Q: What does LDA give for MgTlSbCl6 (space group P312) (remark: doubtful: it relaxed to a cell whose proportions differ from the given one's by over 8%; without LO-TO splitting)?
A: The top zone-centre optical mode is 304 cm⁻¹.

Task: estimate the r2SCAN+D3(BJ) result for ScZrY2P2 (space group No. 71) (under biaxial strain of +1.6% in the (001) plane, other dimensions fixed).
Answer: density of states N(E) averaged over approximately EF ± 0.2 eV 1.076 states/eV per atom, strain energy per atom 6.754 meV/atom and mean in-plane normal stress in the tension-positive convention 3.214 GPa